| Formula | Space group | Case | Theory | Calculated band gap [eV] | observed |
|---|---|---|---|---|---|
| GaAlN<sub>2</sub> | P4/mmm | - | HSE06@PBE | 2.36 | - |
| Bi<sub>2</sub>Sb<sub>4</sub>Te<sub>6</sub>Se<sub>3</sub> | - | sheet | DFT-HSE06 | 1.01 | - |
| Sr<sub>2</sub>ZnN<sub>2</sub> | Fmmm | - | HSE06@PBE | 1.69 | - |
| t-HfO<sub>2</sub> | - | - | PBE+U | 4.67 | HfO2 (phase not stated): band gap 6.0 eV (gate dielectric) |